DFT results

We ran LDA on r2SCAN+rVV10 geometries on a free-standing (001) film of 6 cation layers cut from antipolar orthorhombic (Pbca) Hf0.5Zr0.5O2 (indexed on a 10.0 × 5.2 × 5.1 Å cell, Hf and Zr in alternate planes, bare, doped with 1 Sr for Hf and 1 O vacancy per 53 Å² cell, dopants in the second cation layer) (remark: the same calculation in r2SCAN+rVV10 missed its lab check; includes a lasting rearrangement of the host; the doped film is only metastable with the dopants in the middle; includes a rearrangement of a face with the dopants in the middle) and found that its Sr dopant segregation energy from the center of the film (negative favors segregation) is -1.115 eV per Sr.